Task: estimate the r2SCAN+rVV10 result for (Mg, Ta)-codoped w-AlN with Mg on 16.7% and Ta on 8.33% of cation sites ((0001) film at +3% biaxial strain, one quasi-random Al36Mg8Ta4N48 cell, single domain) (remark: not checked against measurements).
Answer: elastic constant C11 298 GPa, elastic constant C12 102 GPa, elastic constant C13 111 GPa, elastic constant C33 193 GPa and elastic constant C44 118 GPa

Q: What does HSE06 at r2SCAN's lattice give for the N–P complex (Nᵢ–P_Si) in 4H-carborundum (4H polytype, charge 0, Cs symmetry, local vibrational mode: the highest of 3, an asymmetric C-N-P stretch)?
A: The harmonic wavenumber is 1411 cm-1.

Q: What does r2SCAN+rVV10 give for the band of the bend of OH bonded to Zn (mixed with the torsion of OH2 bonded to Zn; 4 modes per cell) on hydroxylated wurtzite ZnO(10-10), with 3.0 terminal OH, 3.0 bridging OH and 3.0 H2O per nm² (1.3 nm² cell)?
A: The share of the named motion in the band is 80 %.

Q: What does RPBE-D3//r2SCAN+rVV10 give for XeF2 adsorbed on amorphous Si3N4 with 4.3 NH2 and 4.3 NH per nm² (coverage 0.86 per nm², intact) (remark: not checked against measurements; one small patch, and a learned potential made the glass; the surface is metastable, as it has a lower form; at best metastable, as a reacted form is lower in r2SCAN+rVV10)?
A: The adsorption energy (negative if bound) is -0.44 eV.

Task: estimate the rev-vdW-DF2 on r2SCAN+rVV10 geometries result for one CO molecule in amorphous organosilica (SiCOH) with a quarter of its siloxane linkages replaced by Si-CH₂-Si (represented by Si₃₂C₁₆O₄₈H₃₂) (remark: not checked against measurements; the glass is a bond-switching model).
Answer: solution energy at the lowest site (from the free gas, negative if bound, median over 5 cells) -0.29 eV

Q: What does r2SCAN-D4//ωB97X-D3(BJ) give for gaseous SnMe4 (name: tetramethyltin) (remark: not checked against measurements)?
A: The vertical ionization energy is 9.16 eV and the adiabatic ionization energy is 8.38 eV.

Q: What does HSE06 (relaxed in HSE06) + transition-state theory with r2SCAN prefactors give for vacant O site in amorphous In–Zn oxide (In:Zn = 1:3) (mean over samples) (remark: a learned potential made the glass; not checked against measurements)?
A: The log10 of the defect's diffusivity in cm²/s (at 100 °C, Fermi level at the conduction band minimum, with trapping at charge 0) is -18.5, the log10 of the defect's diffusivity in cm²/s (at 200 °C, Fermi level at the conduction band minimum, with trapping at charge 0) is -14.8, the log10 of the defect's diffusivity in cm²/s (at 300 °C, Fermi level at the conduction band minimum, with trapping at charge 0) is -12.5 and the log10 of the defect's diffusivity in cm²/s (at 400 °C, Fermi level at the conduction band minimum, with trapping at charge 0) is -10.9.

Task: estimate the harmonic transition-state theory on RPBE//rev-vdW-DF2 result for the reaction BHOC(CH3)(CHC(CH3)(O))* → acac* + BH* on Ru(10-15) (acac: acetylacetonate).
Answer: log10 of the forward rate constant in s⁻¹ (200 °C) 8.6, log10 of the forward rate constant in s⁻¹ (300 °C) 9.4, log10 of the forward rate constant in s⁻¹ (400 °C) 10.0 and log10 of the backward rate constant in s⁻¹ (300 °C, per site at unit coverages) 5.3